{"compound": "MnPdCoCu5", "space_group": "Pmm2", "method": "PW91", "volume [Å³ per atom]": 12.5}
{"compound": "Ni4Zn", "space_group": "R-3m", "system": "-2.4% uniaxial strain along [0001], other dimensions held", "method": "PBE", "density of states within about 0.2 eV of the Fermi level [states/eV per atom]": 1.383, "spin polarisation near the Fermi level [%]": -62.62, "largest spin moment on one atom [μB]": 0.610, "energy relative to the unstrained cell [meV/atom]": 6.868, "uniaxial stress, positive in tension [GPa]": -8.534}
{"compound": "ZrTi2N3", "space_group": "P-3m1", "system": "P3m1 atomic arrangement with 17% mixed pairs", "method": "PET-OMat-S (machine-learned potential)", "energy relative to the P-3m1 order with 33% unlike pairs [meV/atom]": -1.153}
{"compound": "Mg4Zn3O7", "space_group": "C2/m", "system": "C2/m atomic arrangement with 43% mixed pairs", "method": "PBE+D3", "calculated band gap [eV]": 2.57}
{"compound": "Ba2La2MnO6", "space_group": "I4/mmm", "system": "uniaxially strained by -0.5% along [110]", "method": "PBEsol", "remark": "doubtful", "density of states within about 0.4 eV of the Fermi level [states/eV per atom]": 0.201, "spin polarisation near the Fermi level [%]": -35.49}
{"compound": "IrMn", "space_group": "P4/mmm", "system": "uniaxially strained by +3% along [110]", "method": "LDA", "calculated band gap [eV]": 0.00}
{"compound": "NiCuAl", "space_group": "Cm", "system": "-2.4% uniaxial strain along [001]", "method": "PBE", "longest distance from Ni to its first shell of neighbours [Å]": 2.712, "mean transverse strain [%]": 0.880}
{"compound": "In3GaTe2Se2", "space_group": "F222", "method": "r2SCAN", "volume [Å³ per atom]": 30.0}